Calculated properties

Rb7Mn2I11 in P1, No. 1; r2SCAN+U+rVV10; shear modulus 6 GPa; Young's modulus 14 GPa
La3Pt2CuAu3 in P-62m, No. 189; r2SCAN; shear modulus 29 GPa; Young's modulus 79.1 GPa
AlF3 in Pm-3m, No. 221; r2SCAN; shear modulus 84 GPa; Young's modulus 210 GPa
V3FeNi2Si3 in Amm2, No. 38; r2SCAN; shear modulus 114 GPa; Young's modulus 282 GPa
SrTcO3 in C2/m, No. 12; r2SCAN; shear modulus 42 GPa; Young's modulus 109 GPa
Na9Tl3NiCo7W6O32 in P1, No. 1; r2SCAN+U; shear modulus 18 GPa; Young's modulus 49 GPa
TbCrMo5S8 in P1, No. 1; r2SCAN; shear modulus 35 GPa; Young's modulus 89 GPa
CdO in F-43m, No. 216; r2SCAN+rVV10; shear modulus 13 GPa; Young's modulus 38 GPa
RbLuPtTeO7 in Ima2, No. 46; PBEsol; shear modulus 81 GPa; Young's modulus 206 GPa
Hf2Ni9Sn in P-3m1, No. 164; PBEsol; shear modulus 98 GPa; Young's modulus 252 GPa
Ca6Si2N in Fm-3m, No. 225; r2SCAN+rVV10; shear modulus 39 GPa; Young's modulus 90 GPa
FePt3 in I4/mmm, No. 139; r2SCAN; shear modulus 81 GPa; Young's modulus 218 GPa
Ca6MnBi3N2 in I4/mmm, No. 139; r2SCAN+rVV10; shear modulus 30.2 GPa; Young's modulus 77 GPa
CrSbO4 in I41md, No. 109; r2SCAN+U; shear modulus 115 GPa; Young's modulus 294 GPa
MgTeO3 in R-3; r2SCAN+rVV10; shear modulus 29 GPa; Young's modulus 69 GPa
SrZrO3 in R-3m, No. 166; r2SCAN; shear modulus 21 GPa; Young's modulus 50 GPa [expt.: SrZrO3 (perovskite, Pnma): Young's modulus 169.5 GPa (ceramic, pressureless sintered, nanoindentation)]
Cs4MnCl6 in R-3c; r2SCAN+U+rVV10; shear modulus 10 GPa; Young's modulus 25 GPa
Mg3Fe13V8O32 in C2/m, No. 12; r2SCAN; shear modulus 75 GPa; Young's modulus 198 GPa
SrMgMo2N4 in P-3m1, No. 164; r2SCAN; shear modulus 166 GPa; Young's modulus 404 GPa
Mn2CoGe in Imm2, No. 44; r2SCAN; shear modulus 44 GPa; Young's modulus 117 GPa
RuCuZn2 in Cmcm, No. 63; r2SCAN; shear modulus 68 GPa; Young's modulus 179 GPa
Nb2Fe in Cmmm, No. 65; r2SCAN; shear modulus 68 GPa; Young's modulus 179 GPa
Hf2Mn4CuGa2C3 in Cmcm, No. 63; r2SCAN; shear modulus 104 GPa; Young's modulus 243 GPa
ThTiO4 in I41/a, No. 88; r2SCAN; shear modulus 45 GPa; Young's modulus 125 GPa